| Formula | Symmetry | Method | g(E$_F$) [per eV per atom] |
|---|---|---|---|
| MnAg$_4$Au$_5$ | P4/mmm, #123 | DFT (r2SCAN) | 0.28 |
| Mg$_{23}$Al$_{30}$ | R$\bar{3}$, #148 | DFT (r2SCAN) | 0.39 |
| Sr2ScPd4Ge3 | P-4m2 | DFT (r2SCAN) | 0.44 |
| La4CuAu | Pnma | DFT (r2SCAN) | 1.00 |
| Ba$_4$Pt$_2$Cl | R$\bar{3}$m, #166 | r2SCAN+rVV10 | 0.44 |
| Ni$_3$Zn$_2$Al | P4/mmm, #123 | DFT (r2SCAN) | 0.46 |
| Ca$_2$Pd$_4$Ge$_3$Bi | P$\bar{4}$m2, #115 | DFT (r2SCAN) | 0.41 |
| Sc$_6$MnGa$_5$ | Immm, #71 | DFT (r2SCAN) | 0.67 |
| CoSbS$_2$ | R$\bar{3}$m, #166 | DFT (r2SCAN) | 0.16 |
| SrCo$_2$Al$_5$ | Immm, #71 | DFT (r2SCAN) | 0.58 |
| Ca$_2$CoZnC | P4/mmm, #123 | DFT (r2SCAN) | 0.46 |
| Mg$_2$CoIn$_8$ | P4/mmm, #123 | DFT (r2SCAN) | 0.40 |
| Li$_2$NiRh$_2$O$_6$ | C2/m, #12 | r2SCAN+U | 0.29 |
| Ca$_3$Pd$_3$Sn$_8$ | C2/m, #12 | DFT (r2SCAN) | 0.42 |
| Sr$_2$ScPt$_4$Si$_3$ | P$\bar{4}$m2, #115 | DFT (r2SCAN) | 0.40 |
| La$_6$PdAl$_2$ | P$\bar{6}$2m, #189 | DFT (r2SCAN) | 1.11 |